- AgMgGaSe3 (Cm, #8), Tb dopant on an Ag site, in the growth that favours it most: r²SCAN+rVV10 with HSE06 band edges (remark: further charges may be stable) formation energy with Fermi level at valence band top (charge +2) 0.96 eV, formation energy with Fermi level at valence band top (charge 0) 3.07 eV
- Cr3Ta3C(1 1 0) surface (Fd-3m), Cr-terminated, with 2 Ta beneath: DFT (r2SCAN) work function 4.04 eV
- MgCaBaF6(10-11) surface (P-31c), F-terminated, with F and Ca beneath, from the bulk band edges: hybrid DFT (HSE06) electron affinity 0.42 eV
- δ-SnAu, dilute-limit Ni incorporation: DFT (r2SCAN) (remark: it replaces Au; with a chemical potential of -0.21 eV for the replaced atom) heat of solution from its element -0.24 eV
- sylvanite (AuAgTe4), (1 0 2) face, terminated by 2 Te, with AgAu beneath: r²SCAN+rVV10 surface energy 0.58 J/m²
- Zn2La2O5 (Pnma), vacancy on the O sublattice (V(O)), on the 8d position, fractional coordinates 0.21, 0.52, 0.29: r²SCAN with HSE06 band edges (remark: further charges may be stable) transition level above valence band (+2/0) 2.09 eV, transition level below conduction band (+2/0) 1.31 eV
- InPtTh(10-10) surface (P-62m), InPtTh-terminated, with In beneath: DFT (r2SCAN) work function 3.68 eV
- defect spinel Ti3Zn2O8, O self-interstitial (O(i)): r²SCAN with HSE06 band edges unpaired electrons (charge +4) 0.00, unpaired electrons (charge +3) 1, unpaired electrons (charge +2) 0.00, unpaired electrons (charge +1) 1, unpaired electrons (charge 0) 0.00, unpaired electrons (charge -2) 0.00
- diiridium trisulfide (Ir2S3) (Pbcn), S-site Se (Se(S)), Wyckoff position 8d at (0.15, 0.11, 0.39), chemical potential limit that minimizes the defect formation energy: r²SCAN with HSE06 band edges formation energy with Fermi level in mid gap 0.24 eV
- Ru2B3(10-10) surface (P6_3/mmc), Ru2B3-terminated, with Ru2B3 beneath: DFT (r2SCAN) tensile surface stress averaged over directions 0.6 N/m
- Na2RbBO3 (Pmmn), vacancy on the Rb sublattice (V(Rb)): r²SCAN with HSE06 band edges (remark: further charges may be stable) transition level above valence band (0/-1) 1.42 eV, transition level below conduction band (0/-1) 3.43 eV
- Ga6Ca5O14(1 0 0) surface (Cmc2_1), terminated by 2 O, with CaGa beneath, from the bulk band edges: hybrid DFT (HSE06) ionization potential 6.47 eV